Computed values

* Rb2Na2Cd2TeSe3 (Pm): vdW-DF-cx mean atomic volume 31.5 A^3/atom
* Nb2CP (P63/mmc): DFT (r2SCAN) formation enthalpy -0.92 eV atom⁻¹
* ordered Ga0.375Al0.625P0.625Sb0.375 (Pmm2), substitutional boron impurity at the aluminum site (B_Al) (site 2 of 5), sublattice concentration 1/10: DFT (r2SCAN) cell length a 4.001 Å, unit cell dimension b 4.018 Å, unit-cell parameter c 22.66 Å, mean distance between the dopant and its 4 nearest neighbours 2.199 Å, ΔV/V (per-atom volumes) -2.959 %
* LiCrP2O7 (P21), N substituting for O (site 1 of 7), 1 in 28: hybrid DFT (HSE06) calculated HOMO-LUMO gap 2.460 eV, total magnetic moment per cell 11 μB, largest local magnetic moment (spin contribution) 2.860 μB
* PdGa4Al (I4/mcm): WC density of states N(E) averaged over approximately E_F ± 0.4 eV 0.243 states/eV per atom
* PtPd3Bi8 (R-3), (0001) facet, 7.8 Å thick film: optB88-vdW (remark: doubtful) electron work function 4.22 eV
* Ca2YAgSe4 (P2/m): MS-PBEl formation enthalpy -1.60 eV atom⁻¹
* InGaSSe (Cm), sheet, 2 layers: rev-vdW-DF2 conduction-band effective mass 0.34 m_e
* Nb2W3Mo2 (R-3m), neutral W vacancy (next to 6 Mo and 2 W), 28-atom cell, from the pure elements: rev-vdW-DF2 (remark: doubtful: it includes the strain energy of another functional's geometry) formation enthalpy 4.49 eV
* Cs2TaBr6 (P-3m1), (0001) facet, 12.5 Å thick film: DFT (LDA) density of states N(E) averaged over approximately E_F ± 0.2 eV 1.128 states/eV per atom
* Mg3RhAg2 (P-3m1), (10-10) facet, 11.8 Å thick film: BLYP (remark: doubtful: it includes the strain energy of another functional's geometry) surface energy per unit area 0.79 J m-2
* Cu8In3Sn (Cm), neutral Cu vacancy (site 1 of 4), 36-atom cell, from the pure elements: DFT-PBEsol formation enthalpy 0.86 eV
* TiAgCuAl (P4mm): EAM (force field) K_0 102 GPa
* Sc5P4O (I4): SOGGA11 density of states N(E) averaged over approximately E_F ± 0.4 eV 0.221 states/eV per atom
* TiWB2 (Amm2), (110) surface, 5.5 Å film: DFT-PBEsol density of states N(E) averaged over approximately E_F ± 0.2 eV 0.546 states/eV per atom
* RaCa2As2 (P-3m1), (11-20) surface, 7.3 Å film: DFT (r2SCAN) surface energy per unit area 0.75 J m-2